Calculations on Ti₄AuZnN₂ [#187] with r2SCAN yield an occupation n_2p per N atom of 4.1 and a barycentre of the filled part of the N 2p band referenced to the Fermi energy of -5.59 eV.
With r2SCAN shifted to the HSE06 gap, we obtain for Ca2EuRuO6 [Pc] an index of refraction for b-polarized light (589 nm) of 2.46, a real part of the refractive index at 589 nm with the electric field 47° off the a axis of 2.47 and a n(589 nm) at 12° from c of 2.62.
Calculations on Cu₃TaTe₂S₂ [#35] with r2SCAN yield a Pugh's ductility index (B/G) of 1.54, a vl of 3.47 km/s, a shear wave velocity of 2.05 km/s, an average speed of sound of 2.27 km/s, a Debye characteristic temperature of 236 K and a κ_min of 0.51 W/(m K).
With r2SCAN, we obtain for Ni2ZnGa2 [P-3m1] a bare intraband plasma frequency ħω_p of 6.15 eV, a lowest bare plasma energy over all polarisations of 5.69 eV, a lowest plasmon energy of 14.58 eV, a LSPR quality factor −ε′/ε″ (λ = 633 nm) of 0.17, a solar absorptivity of the opaque material of 41 % and a T_vis of a 10 nm film of 37 %.